First-principles data

When Sn2PdCl6 (P21/c) is calculated with r2SCAN+rVV10, the mean atoms-in-molecules (AIM) basin volume for Pd is 17.3 Å^3, the mean atoms-in-molecules (AIM) basin volume for Sn is 22.2 Å^3 and the mean atoms-in-molecules (AIM) basin volume for Cl is 27.3 Å^3.
We ran DFT-r2SCAN on GaPdNiLa (R3m) and found that its mean atoms-in-molecules (AIM) basin volume for La is 22.6 Å^3, its mean atoms-in-molecules (AIM) basin volume for Ni is 16.9 Å^3, its mean atoms-in-molecules (AIM) basin volume for Pd is 21.6 Å^3 and its mean atoms-in-molecules (AIM) basin volume for Ga is 17.0 Å^3.
When Ba2MgScSe5 (Cmc21) is calculated with r2SCAN+rVV10, the mean atoms-in-molecules (AIM) basin volume for Ba is 26.5 Å^3, the mean atoms-in-molecules (AIM) basin volume for Mg is 6.6 Å^3, the mean atoms-in-molecules (AIM) basin volume for Sc is 11.2 Å^3 and the mean atoms-in-molecules (AIM) basin volume for Se is 36.3 Å^3.
We ran DFT-r2SCAN on TbCsP4O12 (P21) and found that its mean atoms-in-molecules (AIM) basin volume for Cs is 36.5 Å^3, its mean atoms-in-molecules (AIM) basin volume for Tb is 13.6 Å^3, its mean atoms-in-molecules (AIM) basin volume for P is 2.9 Å^3 and its mean atoms-in-molecules (AIM) basin volume for O is 16.4 Å^3.
We ran DFT-r2SCAN on SrMoO4 (Cmcm) and found that its mean atoms-in-molecules (AIM) basin volume for Sr is 17.0 Å^3, its mean atoms-in-molecules (AIM) basin volume for Mo is 10.9 Å^3 and its mean atoms-in-molecules (AIM) basin volume for O is 17.9 Å^3.
We ran DFT-r2SCAN on CoNi2Rb2S4 (Fmmm) and found that its mean atoms-in-molecules (AIM) basin volume for Rb is 27.2 Å^3, its mean atoms-in-molecules (AIM) basin volume for Ni is 13.8 Å^3, its mean atoms-in-molecules (AIM) basin volume for Co is 13.6 Å^3 and its mean atoms-in-molecules (AIM) basin volume for S is 26.4 Å^3.
When TiSr4N4 (P-1) is calculated with DFT-r2SCAN, the mean atoms-in-molecules (AIM) basin volume for Sr is 18.9 Å^3, the mean atoms-in-molecules (AIM) basin volume for Ti is 9.2 Å^3 and the mean atoms-in-molecules (AIM) basin volume for N is 20.2 Å^3.
We ran DFT-r2SCAN on ZnCu2CaSi (Imm2) and found that its mean atoms-in-molecules (AIM) basin volume for Ca is 13.5 Å^3, its mean atoms-in-molecules (AIM) basin volume for Cu is 17.1 Å^3, its mean atoms-in-molecules (AIM) basin volume for Zn is 16.1 Å^3 and its mean atoms-in-molecules (AIM) basin volume for Si is 20.0 Å^3.
We ran DFT-r2SCAN on InTa4 (C2/m) and found that its mean atoms-in-molecules (AIM) basin volume for Ta is 18.3 Å^3 and its mean atoms-in-molecules (AIM) basin volume for In is 20.2 Å^3.
We ran DFT-r2SCAN on Al5O8 (P63mc) and found that its mean atoms-in-molecules (AIM) basin volume for Al is 3.2 Å^3 and its mean atoms-in-molecules (AIM) basin volume for O is 12.8 Å^3.
When LiNd2IrO6 (P21/c) is calculated with DFT-r2SCAN, the mean atoms-in-molecules (AIM) basin volume for Li is 2.9 Å^3, the mean atoms-in-molecules (AIM) basin volume for Nd is 15.8 Å^3, the mean atoms-in-molecules (AIM) basin volume for Ir is 11.0 Å^3 and the mean atoms-in-molecules (AIM) basin volume for O is 12.5 Å^3.
We ran DFT-r2SCAN on Ca2Ti6O11N2 (Cm) and found that its mean atoms-in-molecules (AIM) basin volume for Ca is 13.4 Å^3, its mean atoms-in-molecules (AIM) basin volume for Ti is 7.2 Å^3, its mean atoms-in-molecules (AIM) basin volume for O is 14.3 Å^3 and its mean atoms-in-molecules (AIM) basin volume for N is 15.0 Å^3.